Calculated properties

crystal; system; theory; remark; enthalpy relative to the separated reactants at 298 K [kJ mol⁻¹]
reactant complex of the gas-phase abstraction Al(CH3CH(CH3)O)(CH3)2 + O → Al(CH3CH(CH3)O)(CH2)(CH3) + OH; triplet state; PBE0-D3(BJ)//ωB97X-D3(BJ); not checked against measurements; -152.7
pre-reaction complex of the gas-phase protolysis Ta(CH3)(OH)2Cl2 + H2O → Ta(OH)3Cl2 + CH4; 2S+1 = 1; ωB97M-V//ωB97X-D3(BJ); not checked against measurements; -56.0
the product complex of the gas-phase ligand exchange Nb(CH3)3Cl2 + Zn(C2H5)2 → Nb(C2H5)(CH3)3Cl + Zn(C2H5)Cl; singlet; PBE0-D3(BJ)//ωB97X-D3(BJ); not checked against measurements; -27.9
product complex (PC) for Pt(CH2CHCH2)2 + CH3SH → Pt(CH2CHCH2)(CH3S) + CH3CHCH2 (protolysis, gas phase); 2S+1 = 1; ωB97M-V//ωB97X-D3(BJ); not checked against measurements; -91.8
product complex of the gas-phase protolysis Ir(CH2CHCHCH2)Cp + CH3OH → Ir(CH2CHCHCH2)(CH3O) + CpH; 2S+1 = 1; ωB97M-V//ωB97X-D3(BJ); not checked against measurements; 86.9
reactant complex of the gas-phase ligand exchange Cu(P(CH3)3)Cp + AlCl3 → Cu(P(CH3)3)Cl + AlCpCl2; 2S+1 = 1; ωB97M-V//ωB97X-D3(BJ); not checked against measurements; -109.3
pre-reactive complex in the gas-phase reaction of AlH(CH3)2 with HN(CH3)2 forming Al(N(CH3)2)(CH3)2 and H2; 2S+1 = 1; PW6B95-D3(BJ)//ωB97X-D3(BJ); not checked against measurements; -117.9
product complex of the gas-phase reaction Hf(CH3)2Cp2 + HOSiH2OSiH2OH → Hf(OSiH2OSiH2OH)(CH3)2Cp + CpH; "singlet; path: direct proton transfer from the second OH; second reactant: a molecular model of a pair of neighbouring silanols; surface modeled: silica"; ωB97M-V//ωB97X-D3(BJ); not checked against measurements; -49.7
post-reaction complex of the ligand exchange NbCl5 + In(CH3)3 → Nb(CH3)Cl4 + In(CH3)2Cl in the gas phase; 2S+1 = 1; PW6B95-D3(BJ)//ωB97X-D3(BJ); not checked against measurements; -117.8
post-reaction complex of the ligand exchange WOF4 + AlI3 → WOF3I + AlFI2 in the gas phase; 2S+1 = 1; r2SCAN-D4//ωB97X-D3(BJ) (ωB97X-V for some structures); not checked against measurements; -119.1
intermediate in the insertion channel leading to Al(SiHClCH3)(CH3)2 in the gas-phase Al(CH3)3 + SiHCl reaction; off-path singlet with both the original and the newly formed bonds; ωB97M-V//ωB97X-D3(BJ); not checked against measurements; -107.1
reactant complex of the gas-phase abstraction Sc(Me-amd)Cp2 + OH → Sc(CH3NC(CH2)NCH3)Cp2 + H2O; "doublet; Me-amd: N,N'-dimethylacetamidinate"; ωB97M-V//ωB97X-D3(BJ); not checked against measurements; -26.5